| compound | symmetry | system | method | remark | result | experiment |
|---|---|---|---|---|---|---|
| InGaAl5As7 | Cm, monoclinic | -2% [010] uniaxial strain | DFT-PBE | - | maximum first-shell Al–neighbour separation r_max 2.500 angstrom; average lateral strain 0.481 % | - |
| ordered Sn0.5Ge0.5O2 | F-43m, cubic | - | DFT (r2SCAN) | doubtful | hole effective mass (harmonic mean over directions) 2.669 m_0 | - |
| TiWN2 | R-3m | - | DFT (r2SCAN) | - | formation enthalpy -0.94 eV per atom | - |
| CaF2-type cobalt disilicide | - | +1.5% [110] uniaxial strain | DFT (LDA) | without LO-TO splitting | maximum zone-center phonon frequency (no LO-TO splitting) 353 cm⁻¹ | - |
| Mn5Fe3 | I4/mmm, tetragonal | - | MACE-MPA-0 (machine-learned potential) | - | formation enthalpy 0.01 eV per atom | - |
| platinum disulfide (PtS2) | - | sheet | MS2 | - | electron affinity (EA) 4.47 eV | - |
| NaMgAs | P4/nmm, tetragonal | - | DFT-PBEsol | doubtful | mean electronic dielectric constant ε∞ 8.262 | - |
| willemite-II silicon nitride | I-43d, cubic | shear strain of +1.12% between the [001] and [110] directions | DFT-PBE | - | computed band-gap energy 3.98 eV | unstrained Si3N4 (amorphous): band gap 5.0 eV (approximate value) |
| YCd2Ge2 | P-3m1, trigonal | - | PET-MAD-S 1.6 (machine-learned potential) | - | formation enthalpy -0.37 eV per atom | - |
| D019 yttrium trialuminide | - | - | DFT (r2SCAN) | - | DOS near EF (about ±0.2 eV) 0.279 states/eV per atom | - |
| copper (Cu) | Fm-3m, cubic | -0.8% [110] uniaxial strain | DFT (LDA) | - | DOS near EF (about ±0.2 eV) 0.298 states/eV per atom; average vF 10.87 10⁵ m/s | - |
| MnFe2Ni3 | C2/m | -1.5% biaxial strain in the (100) plane, other dimensions held | DFT (r2SCAN) | - | net magnetization 1.80 μB per atom | - |